Computed values

Formula & Space group & Case & experiment & Theory & E_form [eV per atom] \\
\hline
Ta3Ru5 & No. 55 & - & - & r2SCAN meta-GGA & -0.40 \\
CsCoO2 & No. 63 & - & - & r2SCAN+U & -1.39 \\
RbCu3Sc2Te5 & No. 63 & - & - & r2SCAN meta-GGA & -0.88 \\
KTlTi2V2O10 & Pna21 & - & - & r2SCAN+U & -2.61 \\
NbWS4 & P-6m2 & - & - & vdW-DF3-opt2 & -1.01 \\
CsSrInS3 & No. 63 & - & - & vdW-DF3-opt2 & -1.40 \\
Lu3AsSeS & No. 44 & - & - & r2SCAN+rVV10 & -1.92 \\
Rb3MoN3 & No. 12 & - & - & HSE06 hybrid DFT & -0.26 \\
WMo2Tc3Al & P4/mmm & - & - & DFT (PBEsol) & -0.14 \\
SrAg4Au & No. 187 & - & - & r2SCAN meta-GGA & -0.28 \\
TiSn3O8 & No. 25 & NM calculation & - & r2SCAN meta-GGA & -2.21 \\
TiGeO4 & No. 65 & - & - & HSE06 hybrid DFT & -2.43 \\
NiPtO3 & No. 14 & - & - & r2SCAN meta-GGA & -0.82 \\
W2ReC3 & P-6m2 & - & - & r2SCAN meta-GGA & -0.07 \\
HfB2O5 & I4/mcm & - & - & r2SCAN meta-GGA & -3.01 \\
Bi2SbAsO8 & P21 & - & - & r2SCAN+rVV10 & -1.47 \\
W8Mo3Te6S16 & No. 150 & - & - & HSE06+D3 & -0.72 \\
zinc blende MgSe & - & - & MgSe (phase not stated): formation enthalpy -272.9 kJ/mol & r2SCAN meta-GGA & -1.47 \\
Ta3B & No. 167 & - & - & r2SCAN meta-GGA & -0.14 \\
Cu2HfTe3 & No. 12 & - & - & r2SCAN+rVV10 & -0.55 \\
molybdenite (MoS2) & No. 194 & - & formation enthalpy -276.1 kJ/mol (molybdenite, C7, 298.15 K) & r2SCAN+rVV10 & -0.99 \\
Mg2ZnSb6 & I4122 & - & - & r2SCAN+rVV10 & -0.14 \\
CoWN2 & No. 194 & - & - & r2SCAN meta-GGA & -0.35 \\
TlSbSe2 & No. 15 & - & - & r2SCAN+rVV10 & -0.37 \\
Sc12C5S7 & No. 12 & - & - & r2SCAN meta-GGA & -1.67 \\
Ti4Ta2C5 & No. 12 & - & - & r2SCAN meta-GGA & -0.96 \\
ZnAl3SiN5 & No. 1 & - & - & r2SCAN meta-GGA & -1.34 \\
LuYCu2O4 & No. 164 & - & - & r2SCAN meta-GGA & -2.58 \\
Ba2Si5O12 & No. 198 & - & - & r2SCAN0 & -3.12 \\
Sc2PtB3C3Bi & No. 146 & - & - & r2SCAN meta-GGA & -0.48 \\
HgCd3Se4 & No. 31 & - & - & r2SCAN+rVV10 & -0.60 \\
SiO(SeO3) & C2/m & - & - & r2SCAN+rVV10 & -1.82 \\